{"compound": "NaCu₄Sb₂", "space_group": "R-3m, #166", "system": "cell and coordinates from the r²SCAN meta-GGA", "method": "HSE", "mean Fermi velocity vF [×10⁵ m/s]": 10.1}
{"compound": "YRu3B2", "space_group": "P6/mmm", "system": "r2SCAN structure", "method": "HSE", "mean Fermi velocity vF [×10⁵ m/s]": 4.95}
{"compound": "Na2PdH2", "space_group": "I4/mmm", "system": "r2SCAN structure", "method": "r²SCAN", "mean Fermi velocity vF [×10⁵ m/s]": 5.06}
{"compound": "LiCu₂Ge", "space_group": "Fm-3m, #225", "system": "cell and coordinates from the r²SCAN meta-GGA", "method": "r²SCAN", "mean Fermi velocity vF [×10⁵ m/s]": 11.3}